First-principles data

Q: What does HSE06 give for tetragonal ZrGeO4 (zirconium orthogermanate) in I41/amd, No. 141 (+1% biaxial strain in the (001) plane, other dimensions held)?
A: The calculated bandgap is 6.20 eV.

Q: What does r2SCAN give for trigonal GaIn3N3As in P3m1, No. 156?
A: The theoretical density is 6.452 g/cc, the avg. NN distance r_NN is 2.148 angstrom, the cell length a is 3.601 angstrom, the unit cell dimension c is 12.17 angstrom and the mean first-shell distance at the In site is 2.177 angstrom.

Task: estimate the PET-OMAD-S (machine-learned potential) result for trigonal Al3P2As in P3m1, No. 156 (+0.75% uniaxial strain along [1-100]).
Answer: lattice thermal conductivity at 300 K, averaged over x, y and z 42.93 W/mK, lattice thermal conductivity κ_⊥ (normal to c) at 300 K 49.39 W/mK, lattice thermal conductivity parallel to c (300 K) 30.00 W/mK and average κ_L at 300 K (isotopically pure) 42.93 W/mK

Q: What does MACE-MPA-0 (machine-learned potential) give for trigonal Mg3Cd3Se5Te in P3m1, No. 156?
A: The G_H is 14.94 GPa, the isotropic Young's modulus in the Voigt–Reuss–Hill (VRH) scheme is 39.93 GPa, the stiffness matrix element C11 is 61.48 GPa, the stiffness matrix element C12 is 33.38 GPa, the stiffness matrix element C13 is 27.28 GPa and the stiffness matrix element C33 is 67.86 GPa.